At the r2SCAN ΔSCF level, a Ga atom (neighbours O at 1.87, 1.89, 1.93 and 2.01 Å; H at 1.71 Å; nearest metal Zn at 2.75 Å; 1.71 Å from the defect) at an O vacancy holding one H (charge +1; as H on metal; the missing O was bonded to 1 In, 1 Ga and 2 Zn; nearest metals Zn at 1.7 Å, Zn at 1.8 Å, Ga at 2.1 Å, In at 3.0 Å and Zn at 3.2 Å) in amorphous phase of InGaZnO₄ (3 K/ps quench) (remark: not checked against measurements; a learned potential made the glass; includes a lasting rearrangement of the glass; without the cell's charged background, about 0.2 eV higher per unit of positive charge) shows a Ga 2p chemical shift in binding energy, referenced to the average of all Ga sites in the defect-free film of 0.18 eV.